Calculated properties

Task: estimate the PBE+D3(BJ) result for Al₂SSe₂ (space group P3m1, trigonal) (pressure: 3 GPa) (remark: doubtful: the gap is so narrow that the bands may be inverted).
Answer: me* 0.25 m_0

Task: estimate the DFT (PBE) result for KYBiTaO₆ (space group P4mm, tetragonal).
Answer: me* 0.47 m_0

Q: What does rSCAN give for Ga₂AlP₃ (space group I4̄m2, tetragonal) (remark: doubtful)?
A: The me* is 0.37 m_0.

Task: estimate the MS2 result for Sc₂InAlO₆ (space group R3, rhombohedral).
Answer: me* 0.48 m_0

Q: What does DFT (PBE) give for grattarolaite (Fe₃PO₇) (+2.4% biaxial strain parallel to (0001), zero out-of-plane strain) (remark: not the ground state; doubtful)?
A: The me* is 2.97 m_0.

Task: estimate the GLLB-SC result for Cd₅ZnS₆ (space group Cm, monoclinic).
Answer: me* 0.17 m_0

Q: What does DFT (PBEsol) give for a sheet of Mo4Se7S (-1% biaxial strain in its plane)?
A: The me* is 0.94 m_0.

Q: What does DFT (PBEsol) give for LiBiO₃ (space group R3̄c, rhombohedral) (in the LiNbO₃ lattice)?
A: The me* is 0.57 m_0.

Task: estimate the WC result for cubic RbPbI3 (space group Pm-3m).
Answer: me* 0.15 m_0

Q: What does GFN1-xTB (tight binding) give for AlB₇N₈ (space group Cmm2, orthorhombic) (ε_[001] = -3%, uniaxial) (remark: doubtful: it relaxed to a cell whose proportions differ from the given one's by over 8%)?
A: The me* is 1.19 m_0.

Q: What does DFT (r2SCAN) give for Zn₈S₅Se₃ (space group P3m1, trigonal) (+2% biaxial strain parallel to (0001), zero out-of-plane strain)?
A: The me* is 0.16 m_0.

Task: estimate the rev-vdW-DF2 result for Zr₂S₃Se (space group P3m1, trigonal).
Answer: me* 0.67 m_0

Task: estimate the DFT (r2SCAN) result for InGa2AlO6 (space group Cm).
Answer: me* 0.26 m_0

Q: What does GLLB-SC give for a 2D sheet of TlF?
A: The me* is 0.39 m_0.

Task: estimate the WC result for Ba2S3 (space group I41md).
Answer: me* 0.64 m_0

Task: estimate the PBE+D3(BJ) result for Li₄GeCS₆ (space group Cm, monoclinic) (remark: doubtful).
Answer: me* 0.72 m_0